Calculated properties

Within transition-state theory on optB88-vdW//r2SCAN+rVV10, the reaction O-H* + Ru(EtCp)2 → O-Ru(EtCp)* + EtCpH (Ru(EtCp)2 = bis(ethylcyclopentadienyl)ruthenium) at a full inhibitor layer of trimethoxy(propyl)silane (bound by Si(nPr)(OMe)3 + H* → SiC5H13O2* + CH4O; 2.5 per nm²) on amorphous HfO<sub>2</sub> with 6.7 OH/nm² (1.19 nm² cell, gas at 10 Pa) (remark: not checked against measurements; from a constrained structure, not a true saddle; one patch of a glass that a learned potential made; with estimated vibrations) is found to have an Arrhenius E<sub>a</sub> of the reaction from the adsorbed state at 250 °C of 4.38 eV, a log10 of the forward rate constant from the adsorbed state (s⁻¹) at 250 °C of -29.7 and a lg of the reactive collision probability at the surface at 250 °C of -39.8.
Within transition-state theory with Eckart tunneling on r2SCAN-D4//ωB97X-D3(BJ), the gas-phase conversion of WBr5 to W(SiH3)Br4 via silylation by SiH4 with release of HBr (remark: not checked against measurements; a structure keeps a stray imaginary mode; strong spin-orbit coupling is left out) is found to have a log10 k at 100 °C (high-pressure limit, k in cm³ molecule⁻¹ s⁻¹) of -26.7, a log10 k at 200 °C (high-pressure limit, k in cm³ molecule⁻¹ s⁻¹) of -23.8, a log10 k at 300 °C (high-pressure limit, k in cm³ molecule⁻¹ s⁻¹) of -21.9 and a log10 k at 400 °C (high-pressure limit, k in cm³ molecule⁻¹ s⁻¹) of -20.5.
Within rev-vdW-DF2, CHC(C)O* → CC(C)O* + H* on Mo(321) (remark: this method missed its lab check) is found to have an activation barrier relative to the adsorbed reactant of 0.95 eV.
The band of the bend of GeH bonded to three Ge (2 modes per cell) at the reacting site before the step O-H* + MoO2Cl2 → O-MoO2Cl* + HCl on OH/H-terminated Ge(100)-(2×1) (one of each per dimer, all OH on the same side of the dimer row) (1.3 nm² cell) was studied in rev-vdW-DF2, where its intensity-weighted average harmonic wavenumber equals 509 1/cm.
Within rev-vdW-DF2, the dissociation step O<sub>2</sub>(a) → 2 O(a) over Ru(0001) with an acac surface density of 2.5 nm⁻² (1.59 nm² cell, acac: acetylacetonate) (remark: this method missed its lab check on clean surfaces' barriers; the barrier may be far too high, as the top wasn't joined to the reactant; any barrier to entering the layer is left out; no saddle, as the path falls straight to the products) is found to have a maximum energy along the proposed reaction path, relative to the gas-phase reactant of -2.25 eV.
the fcc Ir Σ59(553)/[1-10] symmetric tilt boundary was studied in r²SCAN (remark: not checked against measurements), where its ideal work of separation equals 4.05 J/m2.
Within GGA-PBEsol, Pca2₁ ZrO<sub>2</sub> with 25% Sn on the cation sites (stress-free, one quasi-random Zr24Sn8O64 cell) (remark: not checked against measurements) is found to have a mean electronic dielectric constant of 5.39.
Within HSE06-D3(BJ)//r2SCAN+rVV10, the etch step (*N)2(*NH)Ge(NH2) + HF(g) + H2O(g) → (*N)2(*NH)GeF + H2O(g) + NH3(g) (HF replacing NH2, with H2O as the proton's relay; Ge in place of the reacting Si atom) on β-Si3N4(0001) with 6.0 NH2 and 6.0 NH per nm² (1.50 nm² cell) (remark: r2SCAN+rVV10 missed its lab check on barriers) is found to have an activation barrier relative to the adsorbed reactants of 0.86 eV, a barrier height relative to the separated reactants of -0.43 eV, a ΔE‡_rev (adsorbed products → TS) of 0.82 eV and an overall activation barrier including desorption (largest uphill energy difference from any state to a later one) of 0.86 eV.
the gas-phase reaction GaF2(OH) → GaF2 + OH was studied in a collision-limit estimate on CCSD(T)//PBE0-D3(BJ) (remark: not checked against measurements), where its upper limit of log10 k∞ (k∞ in s⁻¹) at 200 °C equals -29.0, its upper limit of log10 k∞ (k∞ in s⁻¹) at 300 °C equals -20.9 and its upper limit of log10 k∞ (k∞ in s⁻¹) at 400 °C equals -15.2.
Within r²SCAN, an O atom (bonded to 1 In and 3 Zn; 2.70 Å from the defect) at interstitial H (charge -1; as H on metal; nearest metals Zn at 1.6 Å, Zn at 1.9 Å, In at 2.7 Å, Zn at 2.9 Å and Zn at 2.9 Å) in amorphous In-Zn oxide (In:Zn = 1:3) (remark: not checked against measurements; a learned potential made the glass; usually not the lowest form at this charge; includes a lasting rearrangement of the glass; without the cell's charged background, about 0.2 eV higher per unit of positive charge; with the core hole its sign may differ) is found to have an O 1s XPS binding energy shift (initial-state approximation) referenced to the mean of all O sites in the defect-free film of 0.14 eV and an initial-state ΔBE(O 1s) vs. the same atom without the defect of 0.02 eV.
Within rev-vdW-DF2 on r2SCAN+rVV10 geometries, one H2 molecule on free-standing pristine monolayer InSe (remark: r2SCAN+rVV10 missed its lab check on the few such cases measured) is found to have an energy of physisorption (negative if energetically favourable) of -0.038 eV and an energy at the minimum within the aperture relative to the separated gas and sheet of 0.58 eV.
Within HSE06, Ru<sub>i</sub> in cubic O<sub>3</sub>SrTi (Pm-3m, no. 221) is found to have a shortest Ru–O bond length, q = +4 of 1.89 Å, a shortest Ru–O bond length, q = +3 of 1.92 Å, a shortest Ru–O bond length, q = +1 of 2.01 Å and a shortest Ru–O bond length, q = 0 of 2.09 Å.